Computed values

Crystal  Symmetry  Case  Functional  Frequency of the strongest IR mode between 770 and 1250 cm⁻¹ [1/cm]  Maximum IR mode intensity (770–1250 cm⁻¹) [km/mol per formula unit]  Volume-normalised total infrared band strength in the range 770–1250 cm⁻¹ [km/mol per Å³]  Relative contribution of the most intense infrared peak in the range 770–1250 cm⁻¹ to the total intensity of the whole spectrum [%]  Frequency of the highest optical mode at q = 0 neglecting LO–TO splitting [1/cm]
K₂ZrGe₂O₇  C2/c  window: 770 1250  LDA  852  241  1.59  3  877